{"formula": "cubic intermetallic RhNiZn2 (1 1 0)", "sg": "Fm-3m", "case": "4.1 Å thick film", "xc": "PBEsol+DMFT", "largest persistent d-electron local moment in the paramagnet [Bohr magnetons]": 0.358, "largest unscreened (instantaneous) d-shell local moment [Bohr magnetons]": 1.019, "quasiparticle mass renormalization": 1.806}
{"formula": "trigonal W2CrS4Se2", "sg": "P3m1", "case": "neutral Cr_i center, 36-atom host supercell", "xc": "PBEsol+DMFT", "largest persistent d-electron local moment in the paramagnet [Bohr magnetons]": 4.528, "largest unscreened (instantaneous) d-shell local moment [Bohr magnetons]": 4.585}
{"formula": "La2Nb2O5S2", "sg": "I4/mmm", "case": "neutral Nb vacancy, 33-atom cell", "xc": "PBEsol+DMFT", "largest persistent d-electron local moment in the paramagnet [Bohr magnetons]": 0.132, "largest unscreened (instantaneous) d-shell local moment [Bohr magnetons]": 1.423}
{"formula": "Ca2AlCrF10", "sg": "P-1", "xc": "PBEsol+DMFT", "largest persistent d-electron local moment in the paramagnet [Bohr magnetons]": 2.935, "largest unscreened (instantaneous) d-shell local moment [Bohr magnetons]": 3.015}
{"formula": "orthorhombic cobalt phosphosulfide", "sg": "Pmn21", "xc": "PBEsol+DMFT", "largest persistent d-electron local moment in the paramagnet [Bohr magnetons]": 0.031, "largest unscreened (instantaneous) d-shell local moment [Bohr magnetons]": 1.305}
{"formula": "monoclinic scandium manganese cobalt carbide ScMnCo2C", "sg": "P2/m", "case": "Ga_Co center, 1 of 12 replaced", "xc": "PBEsol+DMFT", "largest persistent d-electron local moment in the paramagnet [Bohr magnetons]": 1.393, "largest unscreened (instantaneous) d-shell local moment [Bohr magnetons]": 2.260}
{"formula": "FeAu5", "sg": "C2/m", "xc": "PBEsol+DMFT", "largest persistent d-electron local moment in the paramagnet [Bohr magnetons]": 2.783, "largest unscreened (instantaneous) d-shell local moment [Bohr magnetons]": 2.877}
{"formula": "hexagonal cobalt phosphide Co7P4", "sg": "P-6m2", "xc": "PBEsol+DMFT", "largest persistent d-electron local moment in the paramagnet [Bohr magnetons]": 0.822, "largest unscreened (instantaneous) d-shell local moment [Bohr magnetons]": 1.536}
{"formula": "monoclinic LaCrOSe2 (0 1 0)", "sg": "C2/m", "case": "5.8 Å thick film", "xc": "PBEsol+DMFT", "largest persistent d-electron local moment in the paramagnet [Bohr magnetons]": 4.135, "largest unscreened (instantaneous) d-shell local moment [Bohr magnetons]": 4.235}
{"formula": "tetragonal gold copper aluminum sulfide AuCu2AlS4", "sg": "I-42m", "xc": "PBEsol+DMFT", "largest persistent d-electron local moment in the paramagnet [Bohr magnetons]": 0.020, "largest unscreened (instantaneous) d-shell local moment [Bohr magnetons]": 0.414}
{"formula": "zinc-blende beryllium telluride", "case": "Cr_Be center, 1 of 27 replaced", "xc": "PBEsol+DMFT", "largest persistent d-electron local moment in the paramagnet [Bohr magnetons]": 4.168, "largest unscreened (instantaneous) d-shell local moment [Bohr magnetons]": 4.263}
{"formula": "cubic PdSbF6", "sg": "Fm-3m", "xc": "PBEsol+DMFT", "largest persistent d-electron local moment in the paramagnet [Bohr magnetons]": 1.702, "largest unscreened (instantaneous) d-shell local moment [Bohr magnetons]": 1.832}
{"formula": "alpha-nickel molybdate", "case": "W_Mo center (site 1 of 2), 25% W substitution", "xc": "PBEsol+DMFT", "largest persistent d-electron local moment in the paramagnet [Bohr magnetons]": 1.848, "largest unscreened (instantaneous) d-shell local moment [Bohr magnetons]": 1.897}
{"formula": "tetragonal platinum nickel phosphide Pt5NiP", "sg": "P4/mmm", "xc": "PBEsol+DMFT", "remark": "not the ground state", "largest persistent d-electron local moment in the paramagnet [Bohr magnetons]": 0.567, "largest unscreened (instantaneous) d-shell local moment [Bohr magnetons]": 1.069}
{"formula": "cubic titanium manganese antimonide TiMn2Sb (1 1 0)", "sg": "Fm-3m", "case": "6.4 Å thick film", "xc": "PBEsol+DMFT", "largest persistent d-electron local moment in the paramagnet [Bohr magnetons]": 2.265, "largest unscreened (instantaneous) d-shell local moment [Bohr magnetons]": 2.819}
{"formula": "Hf6ZrTiN2", "sg": "Fm-3m", "xc": "PBEsol+DMFT", "largest persistent d-electron local moment in the paramagnet [Bohr magnetons]": 0.408, "largest unscreened (instantaneous) d-shell local moment [Bohr magnetons]": 1.668, "quasiparticle mass renormalization": 1.108}
{"formula": "monoclinic intermetallic CrPt4", "sg": "C2/m", "xc": "PBEsol+DMFT", "largest persistent d-electron local moment in the paramagnet [Bohr magnetons]": 2.899, "largest unscreened (instantaneous) d-shell local moment [Bohr magnetons]": 3.331}
{"formula": "trigonal hafnium chromium nitride Hf2CrN3", "sg": "P-3m1", "case": "Co_Cr center, 1 of 8 replaced", "xc": "PBEsol+DMFT", "largest persistent d-electron local moment in the paramagnet [Bohr magnetons]": 2.335, "largest unscreened (instantaneous) d-shell local moment [Bohr magnetons]": 2.684}
{"formula": "Co4Ni", "sg": "Immm", "xc": "PBEsol+DMFT", "largest persistent d-electron local moment in the paramagnet [Bohr magnetons]": 0.798, "largest unscreened (instantaneous) d-shell local moment [Bohr magnetons]": 1.615, "quasiparticle mass renormalization": 2.169}
{"formula": "trigonal intermetallic CoAuAgSn2 (11-20)", "sg": "P3m1", "case": "6.5 Å thick film", "xc": "PBEsol+DMFT", "largest persistent d-electron local moment in the paramagnet [Bohr magnetons]": 0.770, "largest unscreened (instantaneous) d-shell local moment [Bohr magnetons]": 1.527, "quasiparticle mass renormalization": 1.965}
{"formula": "rhombohedral magnesium manganese fluoride MgMn2F6 (0001)", "sg": "R-3", "case": "20.3 Å thick film", "xc": "PBEsol+DMFT", "largest persistent d-electron local moment in the paramagnet [Bohr magnetons]": 4.932, "largest unscreened (instantaneous) d-shell local moment [Bohr magnetons]": 4.939}
{"formula": "cubic perovskite BaNbO3", "sg": "Pm-3m", "case": "Cl substituting for O, 1 in 24", "xc": "PBEsol+DMFT", "largest persistent d-electron local moment in the paramagnet [Bohr magnetons]": 0.277, "largest unscreened (instantaneous) d-shell local moment [Bohr magnetons]": 1.556}
{"formula": "cubic cesium potassium molybdenum bromide Cs2KMoBr6", "sg": "Fm-3m", "xc": "PBEsol+DMFT", "largest persistent d-electron local moment in the paramagnet [Bohr magnetons]": 2.860, "largest unscreened (instantaneous) d-shell local moment [Bohr magnetons]": 3.057}
{"formula": "tetragonal nickel aluminum sulfide NiAlS2", "sg": "I-42d", "xc": "PBEsol+DMFT", "largest persistent d-electron local moment in the paramagnet [Bohr magnetons]": 0.926, "largest unscreened (instantaneous) d-shell local moment [Bohr magnetons]": 1.038}